Calculated properties

FePt6Hg [P4/mmm]
functional: PBEsol
net moment: 0.52 μB/atom

Zr4CN3 [Cmmm]
functional: MS0
energy of formation: -1.63 eV/atom

MgSn5Te6 [C2/m]
functional: MACE-MPA-0 (machine-learned potential)
bulk modulus: 36 GPa

HfV2SnS8 [P2/m]
functional: optB86b-vdW
calculated band gap: 0.00 eV

ordered SiAs0.5P0.5 [Amm2]
functional: PBEsol
volume: 16.9 Å³/atom

WCl3 (tungsten(III) chloride) [Pm-3m]
functional: WC
remark: doubtful: a missing or small moment may come from starting with too little spin, or none
density of states within about 0.2 eV of the Fermi level: 0.980 states/eV per atom
mean Fermi velocity: 4.514 10⁵ m/s

Sn6In6P2N [C2/m]
functional: PBEsol
density of states within about 0.4 eV of the Fermi level: 0.400 states/eV per atom

NaCl-type yttrium monoselenide
functional: SevenNet-0 (machine-learned potential)
remark: without LO-TO splitting
top optical phonon: 178 cm-1

W4Ni [I4/m]
functional: EAM (force field)
lowest optical phonon at the zone centre (negative if imaginary): 124.0 cm⁻¹

MgCu2SiSSe3 [Cm]
functional: DD-r²SCANH
calculated smallest direct gap: 2.472 eV

BaSrHgSi [F-43m]
functional: RPA@r²SCAN
energy of formation: -0.46 eV/atom

gamma-molybdenum monocarbide [P-6m2], +1.5% biaxial strain in the (0001) plane
functional: PBEsol
density of states within about 0.2 eV of the Fermi level: 0.219 states/eV per atom
mean Fermi velocity: 5.646 10⁵ m/s
energy relative to the unstrained cell: 11.09 meV/atom
mean in-plane stress, positive in tension: 11.23 GPa